At the r²SCAN+rVV10 level, MoCl5 adsorbed on a full inhibitor layer of (dimethylamino)trimethylsilane (bound by SiMe3(NMe2) → SiC5H14N* + ½ H2; 2.0 per nm²) on W(110) (clean surface) (1.48 nm² cell) (remark: the inhibitors move aside, over an unknown barrier) shows a closest approach of the molecule's Cl to any surface W atom of 2.46 Å, a closest approach of the molecule's Mo to any surface W atom of 2.65 Å, a vertical distance of the precursor's Mo above the undisturbed layer's highest heavy atom of -2.6 Å and a sum of the Bader net atomic charges over the adsorbed molecule of -2.02 e.